{"formula": "Ni(111) slab with a SiH adsorbate layer", "case": "cell cross-section 0.85 nm^2", "xc": "r2SCAN+rVV10//rev-vdW-DF2", "remark": "not checked against measurements; the surface itself rearranges", "mean formation energy per adsorbate (14.2 per nm², against SiH4(g) and H2(g)) [eV]": -0.97}
{"formula": "Mo(321) slab with an OH adsorbate layer", "case": "cell cross-section 1.11 nm^2", "xc": "RPBE//rev-vdW-DF2", "remark": "at best metastable in rev-vdW-DF2", "mean formation energy per adsorbate (16.2 per nm², against H2O(g) and H2(g)) [eV]": -0.68}
{"formula": "OH-covered Si-terminated CoSi2(111)", "case": "cell cross-section 1.12 nm^2", "xc": "rev-vdW-DF2", "remark": "not checked against measurements; lies above a mixture of thinner and denser layers in rev-vdW-DF2", "mean formation energy per adsorbate (3.6 per nm², against H2O(g) and H2(g)) [eV]": -0.90}
{"formula": "CH3O* on Al/Ni-terminated NiAl(110)", "case": "cell cross-section 0.94 nm^2", "xc": "optB88-vdW//rev-vdW-DF2", "remark": "not checked against measurements", "mean formation energy per adsorbate (1.1 per nm², against CH4(g), H2O(g) and H2(g)) [eV]": 0.08, "mean formation energy per adsorbate (3.2 per nm², against CH4(g), H2O(g) and H2(g)) [eV]": 0.03, "mean formation energy per adsorbate (4.3 per nm², against CH4(g), H2O(g) and H2(g)) [eV]": 0.00, "mean formation energy per adsorbate (5.3 per nm², against CH4(g), H2O(g) and H2(g)) [eV]": 0.04, "mean formation energy per adsorbate (6.4 per nm², against CH4(g), H2O(g) and H2(g)) [eV]": 0.05, "mean formation energy per adsorbate (7.5 per nm², against CH4(g), H2O(g) and H2(g)) [eV]": 0.08}
{"formula": "layer of CH3CH(CH3)O adsorbed on the silicon/titanium-terminated (131) face of TiSi2 in the C54 structure (indexed with a < b < c)", "case": "cell cross-section 1.11 nm^2", "xc": "r2SCAN+rVV10//rev-vdW-DF2", "remark": "not checked against measurements; a forced packing, past saturation", "mean formation energy per adsorbate (6.3 per nm², against CH4(g), H2O(g) and H2(g)) [eV]": 1.53}
{"formula": "layer of adsorbed H atoms on Si-terminated ZrSi2(021) (c < a < b setting)", "case": "cell cross-section 0.92 nm^2", "xc": "r2SCAN+rVV10//rev-vdW-DF2", "remark": "not checked against measurements", "mean formation energy per adsorbate (1.1 per nm², against H2(g)) [eV]": -0.66, "mean formation energy per adsorbate (4.4 per nm², against H2(g)) [eV]": -0.48, "mean formation energy per adsorbate (6.6 per nm², against H2(g)) [eV]": -0.36, "mean formation energy per adsorbate (8.7 per nm², against H2(g)) [eV]": -0.29, "mean formation energy per adsorbate (13.1 per nm², against H2(g)) [eV]": -0.24, "mean formation energy per adsorbate (17.5 per nm², against H2(g)) [eV]": -0.18}
{"formula": "adlayer of WCp on Si-terminated tetragonal WSi2(112)", "case": "cell cross-section 1.66 nm^2", "xc": "rev-vdW-DF2", "remark": "not checked against measurements; the surface itself rearranges; at best metastable in rev-vdW-DF2; a forced packing, past saturation", "mean formation energy per adsorbate (5.4 per nm², against W(s), CH4(g) and H2(g)) [eV]": 6.76}
{"formula": "an adlayer of atomic Br on Si-terminated hexagonal MoSi2(10-11)", "case": "1.07 nm² cell", "xc": "optB88-vdW//rev-vdW-DF2", "remark": "not checked against measurements; the surface itself rearranges; may be far too high, as forms that rebuild the surface were set aside", "mean formation energy per adsorbate (11.2 per nm², against Br2(g)) [eV]": -1.13}
{"formula": "layer of O adatoms on the (111) surface of Al3Sc with mixed Al-Sc termination", "case": "cell cross-section 1.16 nm^2", "xc": "RPBE//rev-vdW-DF2", "remark": "not checked against measurements", "mean formation energy per adsorbate (0.9 per nm², against O2(g)) [eV]": -4.10, "mean formation energy per adsorbate (13.8 per nm², against O2(g)) [eV]": -4.22}
{"formula": "layer of Cl adatoms on the (110) surface of CoAl with mixed Al-Co termination", "case": "cell cross-section 0.91 nm^2", "xc": "optB88-vdW//rev-vdW-DF2", "remark": "not checked against measurements; the surface itself rearranges; at best metastable in rev-vdW-DF2; lies above a mixture of thinner and denser layers in rev-vdW-DF2", "mean formation energy per adsorbate (12.1 per nm², against Cl2(g)) [eV]": -1.58}
{"formula": "CHC-covered Si-terminated NbSi2(10-12)", "case": "cell cross-section 1.53 nm^2", "xc": "optB88-vdW//rev-vdW-DF2", "remark": "not checked against measurements", "mean formation energy per adsorbate (0.7 per nm², against CH4(g) and H2(g)) [eV]": 2.09, "mean formation energy per adsorbate (2.6 per nm², against CH4(g) and H2(g)) [eV]": 2.26, "mean formation energy per adsorbate (3.3 per nm², against CH4(g) and H2(g)) [eV]": 2.31, "mean formation energy per adsorbate (3.9 per nm², against CH4(g) and H2(g)) [eV]": 2.40}
{"formula": "adlayer of atomic Si on Ni/Si-terminated NiSi(010) (axes b < a < c)", "case": "cell cross-section 1.16 nm^2", "xc": "r2SCAN+rVV10//rev-vdW-DF2", "remark": "not checked against measurements; at best metastable in rev-vdW-DF2", "mean formation energy per adsorbate (15.6 per nm², against SiH4(g) and H2(g)) [eV]": -0.26, "mean formation energy per adsorbate (17.3 per nm², against SiH4(g) and H2(g)) [eV]": -0.06}
{"formula": "an adlayer of C2H5 on W(110)", "case": "1.14 nm² cell", "xc": "optB88-vdW//rev-vdW-DF2", "mean formation energy per adsorbate (8.8 per nm², against CH4(g) and H2(g)) [eV]": 1.32}
{"formula": "N,N'-dimethylacetamidinate adlayer on the (10-11) surface of ruthenium", "case": "0.93 nm² cell, Me-amd: N,N'-dimethylacetamidinate", "xc": "optB88-vdW//rev-vdW-DF2", "remark": "not checked against measurements; a forced packing, past saturation", "mean formation energy per adsorbate (4.3 per nm², against CH4(g), NH3(g) and H2(g)) [eV]": 3.40}
{"formula": "ethylcyclopentadienyl adsorbates on rhodium (111)", "case": "cell cross-section 1.57 nm^2", "xc": "RPBE//rev-vdW-DF2", "remark": "not checked against measurements", "mean formation energy per adsorbate (0.6 per nm², against CH4(g) and H2(g)) [eV]": 7.21, "mean formation energy per adsorbate (1.3 per nm², against CH4(g) and H2(g)) [eV]": 7.32, "mean formation energy per adsorbate (1.9 per nm², against CH4(g) and H2(g)) [eV]": 7.44, "mean formation energy per adsorbate (2.5 per nm², against CH4(g) and H2(g)) [eV]": 7.46, "mean formation energy per adsorbate (3.2 per nm², against CH4(g) and H2(g)) [eV]": 8.08}
{"formula": "Ir(211) slab with a NH adsorbate layer", "case": "cell cross-section 1.09 nm^2", "xc": "RPBE//rev-vdW-DF2", "mean formation energy per adsorbate (0.9 per nm², against NH3(g) and H2(g)) [eV]": -0.05, "mean formation energy per adsorbate (3.7 per nm², against NH3(g) and H2(g)) [eV]": 0.24, "mean formation energy per adsorbate (5.5 per nm², against NH3(g) and H2(g)) [eV]": 0.46, "mean formation energy per adsorbate (7.3 per nm², against NH3(g) and H2(g)) [eV]": 0.63, "mean formation energy per adsorbate (9.1 per nm², against NH3(g) and H2(g)) [eV]": 0.76, "mean formation energy per adsorbate (11.0 per nm², against NH3(g) and H2(g)) [eV]": 0.88}